r2SCAN ΔSCF predicts that the (F$_{\mathrm{C}}$–Ge$_{\mathrm{Si}}$) defect complex in 4H-SiC (4H polytype, charge -1, on the C site with 4 Si at 1.88 to 1.90 Å and the Si site with 4 C at 1.88 to 1.89 Å, atom: Si with 3 C at 1.85 Å and 3 Si at 2.50 to 2.52 Å, 2.5 Å from the defect) (remark: such values missed their lab check; the frozen core may make Si's shifts 10 to 20% too large) has a ΔE$_B$(Si 2p) relative to the same site in the perfect lattice of -1.51 eV, a Si 2p core-level shift with respect to the site-averaged pristine bulk value of -1.49 eV, an initial-state term of ΔE$_B$(Si 2p) (defective minus perfect crystal, same site) of -1.05 eV and a screening contribution to the Si 2p binding-energy shift with respect to the corresponding site in the pristine crystal of -0.46 eV. r2SCAN with half a core hole gives the O atom (of those within 4 Å) whose 1s level changes most at an O vacancy (charge +2) in a-Ga-Zn-O (cation ratio Ga:Zn = 1:2) (remark: such values missed their lab check; a learned potential made the glass; most sites include a lasting rearrangement of the glass) a mean O K-edge absorption centroid energy of the 5 O atoms bonded to 2 Ga and 1 Zn (window 528–548 eV, broadening 1 eV, energy scale calibrated to the measured peak of ZnO) of 539.06 eV, a mean O K-edge absorption centroid energy of the 4 O atoms bonded to 2 Ga and 2 Zn (window 528–548 eV, broadening 1 eV, energy scale calibrated to the measured peak of ZnO) of 539.02 eV, a mean O K-edge absorption centroid energy of the 6 O atoms bonded to 1 Ga and 2 Zn (window 528–548 eV, broadening 1 eV, energy scale calibrated to the measured peak of ZnO) of 538.84 eV, a mean O K-edge absorption centroid energy of the 10 O atoms bonded to 1 Ga and 3 Zn (window 528–548 eV, broadening 1 eV, energy scale calibrated to the measured peak of ZnO) of 538.83 eV, an average defect-induced shift in the oxygen K-edge absorption onset over 31 sites, each referenced to the same atom without the defect of -0.12 eV and a defect-induced shift of the O K-edge XAS onset for the same atom (lowest of 31 sites) of -1.10 eV. r²SCAN predicts that F-43m InSb containing 9.0×10²⁰ cm⁻³ of Si_In defects (6.25% of In sites) (periodically arranged neutral impurities, cell dimensions from r2SCAN+rVV10 for the undoped crystal, no spin-orbit interaction) (remark: the same calculation in HSE06 missed its lab check) has a calculated electron-induced band gap change in the pristine host (jellium model, equal carrier density) of -0.004 eV. r2SCAN on HSE06 geometries predicts that W$_{\mathrm{Hf}}$ in ZrHfO$_4$ (#7) (polar orthorhombic phase, Hf and Zr in alternate (001) planes, charge 0, spin 1, about C1 symmetry, nucleus: O with 1 W at 2.08 Å, 2 Zr at 2.14 to 2.26 Å and 1 Hf at 2.26 Å, 2.08 Å from the atom with the most spin) has a nuclear quadrupole coupling constant of ¹⁷O of -2.67 MHz and a Voronoi spin population of the atom of 0.061 electrons. HSE06 gives O interstitial near the amorphous Al$_2$O$_3$/amorphous In$_3$GaZn$_2$O$_8$ interface (0.3 Å inward from interface 1 in amorphous Al$_2$O$_3$, bonded to 3 Al at q = 0 and to 3 Al + 1 In at q = -2) (remark: one site in one model; a metastable level; the defect moves or rebonds away from this site; its depth differs with its charge; this method missed its lab check; includes rebonding) a ΔQ (-1/-2) of 17.0 amu^½ Å. PBE0-D3(BJ)/SMD//B3LYP-D4 gives the aqueous cleavage of the Si-Si bond of SiH2(NH2)-SiH3 (a cluster model of silicon-rich nitride) by F⁻ (extra explicit waters: 3, etchant: 1 M, mechanism: associative) (remark: this method missed its lab check; the change with temperature is unreliable) a log10 of the pseudo-first-order Eyring rate constant per bond in s⁻¹ at 80 °C and 1 mol/L etchant of 0.8. r2SCAN with HSE06 band edges predicts that Fe$_{\mathrm{i}}$ in Zn$_3$MgSe$_4$ (#215) (alloy with ordered site occupancies, growth conditions best suited to forming the defect, μ_Fe − μ_Fe(elemental) = 0 eV) (remark: a lower state may be missing; not checked against measurements) has a charge-state +2 formation energy (E$_F$ at the VB maximum) of -0.35 eV, a charge-state +1 formation energy (E$_F$ at the VB maximum) of 0.71 eV, a charge-state 0 formation energy (E$_F$ at the VB maximum) of 3.25 eV, a charge-state -1 formation energy (E$_F$ at the VB maximum) of 6.54 eV and a defect formation energy at mid-gap of 2.03 eV. HSE06 predicts that the (Ga$_{\mathrm{In}}$–F$_{\mathrm{i}}$) defect complex in bixbyite In$_2$O$_3$ (charge 0, spin 1/2, on the In site with 6 O at a mean 2.18 Å, about C1 symmetry, nucleus: In with 6 O at 2.13 to 2.24 Å, 3.47 Å from the atom with the most spin) has an e²Qq/h of ¹¹⁵In of -112 MHz, a η$_{EFG}$ of 0.88, a Voronoi spin population of the atom of -0.002 electrons, a l = 0 projected spin population in the atom's PAW sphere of -0.001 electrons and a l = 1 component of the spin population in the atom's PAW sphere of -0.001 electrons. PBEsol on r2SCAN geometries gives interstitial Na in amorphous Ru$_{70}$Ta$_{30}$ (largest interstitial voids as initial sites, relaxed, arithmetic mean over sites) (remark: not checked against measurements; a learned potential made the glass) an insertion energy relative to bulk Na of 2.75 eV. r2SCAN + Landauer transport predicts that Ag at the Σ3(112)[1-10] symmetric tilt GB in fcc Rh (taking the place of rhodium atoms, 2.83 solute atoms per square nanometre) (remark: this method missed its lab check on pure metals' clean boundaries; may not be converged) has a Δγ$_{GB}$ (specific resistance change from the clean GB) of 0.074 fΩ m², a resistance–area product (RA) of 0.442 fΩ m², a mean probability of electron backscattering at the interface of 50.5 % and a Landauer–Büttiker conductance per unit area of 1.144 ×10¹⁵ S/m². HSE06 on r2SCAN geometries gives O on As's site at the perfect screw dislocation in GaAs (F-43m) (Burgers vector 1/2⟨110⟩, line along ⟨110⟩, core structure: glide set, reconstructed with a double period, one defect per 16.0 Å of line) (remark: the same calculation in r2SCAN missed its lab check in Si) an E$_b$ to the dislocation (E$_b$ > 0 attractive), E$_F$ at midgap, q$_{core}$ = -1, q$_{bulk}$ = +1 of 1.88 eV, an E$_b$ to the dislocation (q = +1, E$_b$ > 0 attractive) of 1.54 eV and an E$_b$ to the dislocation (q = -1, E$_b$ > 0 attractive) of 2.46 eV. ωB97M-V//ωB97X-D3(BJ) gives a gas-phase ligand-exchange intermediate (reactants RhCl(PF3)2 + SiH(CH3)3, products RhH(PF3)2 + SiCl(CH3)3) (singlet, whose only reacting bonds are the old Rh-Cl and the new Rh-H) (remark: not checked against measurements) a ΔH(298 K) relative to separated reactants of -96.8 kJ/mol. HISS predicts that the (P$_{\mathrm{Si}}$–H$_{\mathrm{i}}$) defect complex in low quartz (SiO$_2$) (spin magnetic moments of 1 and 0 μB in charge states +1 and 0, respectively, metastable in charge state +1) (remark: one charge is never the lowest (negative U); one vibration describes it poorly; from an extrapolated curve; such barriers missed their lab check, and real ones can be far lower) has a classical barrier for hole capture at charge state 0 (configuration-coordinate diagram) of 0.01 eV. HSE06 gives interstitial H in amorphous In-La oxide (In:La = 5:1) (mean over sites) (remark: a learned potential made the glass; not checked against measurements; the RPA puts such levels lower in energy) an E$_c$ − E(+1/-1) (q = -1: hydride only) of -0.98 eV. TASK gives N on O's site near the interface of amorphous Al2O3 on amorphous InGaZnO4 (2.7 Å into the amorphous InGaZnO4 from interface 2, at a site bonded to 1 Ga + 2 In + 1 Zn) (remark: one site in one model; a metastable level in HSE06; the defect moves or rebonds away from this site; a nearby site is lower; a lower state of another sort isn't counted; includes a wider rearrangement of the stack; not converged with the cell's size; an unsure charge correction; the same calculation in HSE06 missed its lab check) a +4/+3 CTL referenced to the VBM of amorphous InGaZnO$_4$ of 1.13 eV. r2SCAN+rVV10 predicts that Re4 cluster on Ir(111) (most stable three-dimensional or standing geometry) has a smallest Re-Re separation within the cluster of 2.40 angstrom, a distance to the nearest surface Ir atom of 2.50 angstrom, a Bader charge transfer from the cluster to the support (positive when the cluster loses electrons) of 1.20 e, a total Hirshfeld spin moment of the cluster of 0.0 μB and an E$_{adh}$ (vs. isolated cluster at its as-adsorbed geometry, positive if bound) of 13.98 eV. r²SCAN gives the 11 O atoms (those within 4 Å of the defect) at an O vacancy (charge +2; the missing O was bonded to 1 In and 2 Ga; nearest metals Ga at 2.0 Å, In at 2.6 Å, Zn at 2.8 Å, Ga at 2.8 Å and Ga at 3.2 Å) in low-density a-InGaZnO$_4$ (ρ = 5.24 g/cm³) (remark: not checked against measurements; a learned potential made the glass; includes a lasting rearrangement of the glass; without the cell's charged background, about 0.2 eV higher per unit of positive charge) an average initial-state O 1s core-level binding energy shift relative to the same atoms in the defect-free structure of 0.08 eV. rev-vdW-DF2 predicts that the surface step H$_2$* → 2 H* over Si-terminated Mo$_3$Si(110) carrying 8.9 Cl per nm² (A = 1.35 nm²) (remark: this method missed its lab check on clean surfaces' barriers; the saddle has no imaginary mode on a rigid slab; the saddle is mainly another motion than the bond's breaking) has a reaction barrier measured from the adsorbed reactant of 0.51 eV, a reverse barrier referenced to the products adsorbed separately of 0.93 eV and a transition-state energy referenced to the vapor-phase reactant of 0.46 eV. PBE0-D3(BJ)//ωB97X-D3(BJ) predicts that the gas-phase ion-pair formation e⁻ + Si(NMe2)3(OH) → Si(NMe2)2(OH)⁻ + NMe2⁺ (rearranged) + e⁻ (remark: not checked against measurements) has a reaction threshold energy from thermochemistry at 0 K of 8.97 eV. B3LYP-D4/C-PCM gives the breaking of the Si-N bond by OH⁻(aq) in SiN_x modeled as the cluster Si(NH$_2$)$_3$-NH$_2$ (extra explicit waters: 6, etchant: 1 M, mechanism: associative) (remark: this method missed its lab check; ωB97M-V's Si-N barriers are far below those from measured etch rates) a free energy rise between the two structures that determine the ωB97M-V barrier (25 °C) of 55.0 kJ/mol. r2SCAN+rVV10 + harmonic transition-state theory on rescaled rev-vdW-DF2 geometries and vibrations predicts that near-surface F out-diffusion in tetragonal MoSi$_2$(112) (Si-terminated) (fluorine overlayer of 9.7 atoms/nm² (8 per cell), most loosely bound atom migrating from its most stable interstitial site in the top 2.15 Å to its most stable adsorption site, others left adsorbed) (remark: not checked against measurements; a whole plane shifted sideways, so it may depend on the slab's size; a lower route may have been missed; rough, as the saddle is mainly a motion of other atoms) has a log₁₀(k/s⁻¹) at 200 °C of 4.0, a log₁₀(k/s⁻¹) at 300 °C of 5.6 and a log₁₀(k/s⁻¹) at 400 °C of 6.7. rev-vdW-DF2//r2SCAN+rVV10 gives atomic N adsorbed on GaN(10-10), with one F on each top Ga and one H on each top N (areal density of adsorbates: 1.01 nm⁻²) (remark: not checked against measurements; at best metastable, as a reacted form is lower in r2SCAN+rVV10; a bond of the surface opens) an E$_{ads}$ (negative for stable adsorption) of -1.34 eV and an E$_{ads}$ (vs. ½ N$_2$) of 3.82 eV. ωB97M-V//ωB97X-D3(BJ) gives the gas-phase abstraction Ti(CH3)2Cp2 + H → Ti(CH2)(CH3)Cp2 + H2 (remark: this method missed its lab check on transition metals' reaction enthalpies) an enthalpy change of the reaction at 298 K of -26.5 kJ/mol, a Gibbs free energy change for the reaction at 100 °C and 1 bar of -35.6 kJ/mol, a Gibbs free energy change for the reaction at 200 °C and 1 bar of -38.2 kJ/mol, a Gibbs free energy change for the reaction at 300 °C and 1 bar of -41.0 kJ/mol and a Gibbs free energy change for the reaction at 400 °C and 1 bar of -43.8 kJ/mol. optB88-vdW//rev-vdW-DF2 predicts that O2 adsorbed on Ru(10-15) precovered with 1.8 PhEt per nm² (1.69 nm² cell, PhEt: ethylbenzene) (remark: the same calculation in rev-vdW-DF2 missed its lab check on clean surfaces; an adsorbed state may be short-lived; only a state on top of the layer, and a chemisorbed one may have been missed; it may split as it lands) has an adsorption energy (negative values indicate binding) of -0.37 eV. RPBE//rev-vdW-DF2 predicts that the dissociation of adsorbed SiHCl$_3$ into adsorbed SiCl$_3$ and H on the Ta-covered, Si-terminated TaSi$_2$(10-12) surface (17.7 Ta nm⁻²) (A = 1.53 nm²) (remark: an adsorbed state may be short-lived; it may split as it lands; the layer has a lower arrangement that the search missed; the surface itself rearranges; the path may rise further; only an estimate, as no saddle converged) has a reaction barrier measured from the adsorbed reactant of 0.35 eV. r2SCAN ΔSCF on r2SCAN+rVV10 geometries gives a Mo atom (in C12H30MoN4; bonded to 4 N, and to W of the surface) of reacted Mo(NtBu)2(NMe2)2 (split into C10H24MoN3 (on W) and C2H6N (on W)) on bare W(110) (coverage 0.67 per nm²) (remark: not checked against measurements; other products may be lower; less sure for a transition metal in a compound) a core-level Mo 3d5/2 binding-energy shift (relative to Mo bonded to 4 N in gaseous Mo(NtBu)2(NMe2)2, after adding the adsorbate-free surface's work function) of -1.82 eV, an initial-state part of the Mo 3d5/2 shift (relative to Mo bonded to 4 N in gaseous Mo(NtBu)2(NMe2)2, after adding the adsorbate-free surface's work function) of 0.90 eV and a final-state (screening) part of the Mo 3d5/2 shift (relative to Mo bonded to 4 N in gaseous Mo(NtBu)2(NMe2)2, after adding the adsorbate-free surface's work function) of -2.72 eV. r²SCAN predicts that Ni at the Σ13 (510) symmetric tilt grain boundary about [001] in bcc Mo (0.76 nm² per solute atom) (remark: not checked against measurements) has a segregation energy to the free surface, referenced to a substitutional solute in bulk Mo, most favourable site on either fracture surface (negative favours segregation) of -1.78 eV. r2SCAN+rVV10 gives the Ti(0001)/w-Zn$_{0.67}$Mg$_{0.33}$O(0001)/Ti(0001) junction in short circuit (8 cation planes thick, ordered alloy with zigzag chains of the rarer cation, hcp Ti strained to fit the film, single domain, at the interface that the polarization points away from) (remark: not checked against measurements; an electrode reconstructed; an interface reacted) an interfacial Mg–Ti contact density (Mg in the film, Ti in the electrode) of 11.0 per nm², a minimum distance between Mg in the film and Ti in the electrode of 3.03 angstrom and an average Mg(film)–Ti(electrode) bond length of 3.18 angstrom. r²SCAN predicts that an O atom (bonded to 1 In and 3 Zn; 3.06 Å from the defect) at an O vacancy holding one H (charge -1; as H on metal; the missing O was bonded to 1 In and 3 Zn; nearest metals Zn at 1.5 Å, Zn at 1.9 Å, In at 2.2 Å, Zn at 2.7 Å and Zn at 2.9 Å) in amorphous In-Zn oxide (In:Zn = 1:3) (remark: such values missed their lab check; a learned potential made the glass; it may ionize in a larger cell; metals trap two of the electrons, and in HSE06 such forms are almost never as stable as charge +1) has a ¹⁷O NMR quadrupolar coupling parameter C_Q of -3.00 MHz and a quadrupolar asymmetry of 0.35. r²SCAN gives Zn$_2$SnO$_4$ (P$_{4122}$), with 25% of Sn replaced by W (3.1 × 10^21 cm^-3) (periodic dopants in charge state q = 0, undoped lattice parameters from r2SCAN, w/o SOC) (remark: not checked against measurements; dopant states pin the Fermi level, so the carrier count is an estimate) a mean energy of the minority-spin W d level in the conduction band relative to the VBM of 4.57 eV, a bottom of the minority-spin W d level in the conduction band above the valence band edge of 3.94 eV, a top of the spin-minority W d states lying in the conduction band relative to the valence band maximum of 5.21 eV, an electron occupancy of the spin-down (minority) W d level in the conduction band of 0.0 % and a W character of the minority-spin W d resonance in the conduction band of 65 %. optB86b-vdW on r2SCAN geometries gives Os on Mo's site in MoC (P-6m2) (remark: not checked against measurements) a solution energy of Os relative to bulk Os and bulk Mo of 0.85 eV. r²SCAN predicts that F_O in amorphous In-Zn oxide (In:Zn = 1:1) (average over sites) (remark: a learned potential made the glass; not checked against measurements; the sites that gave a value needn't be typical; some of the neutral vacancies are shallow in r2SCAN, and may ionise in a larger cell) has a Fermi level, counted upwards from the conduction band minimum, at which the ion takes two electrons and parts into a neutral O vacancy and a distant ion (charge +1) of 0.89 eV.